crystal, symmetry, theory, remark, formation energy [eV per atom]
Ca2MgH4Bi2O10, P-1, MACE-MPA-0 (machine-learned potential), -, -1.71
Co3In2, R-3m, PBE, -, 0.10
SiGe2N4, "P2_1/m, No. 11", PET-OMAD-S (machine-learned potential), -, -0.54
GaAlB2N4, Amm2, LDA, doubtful: it includes the strain energy of another functional's geometry, -1.02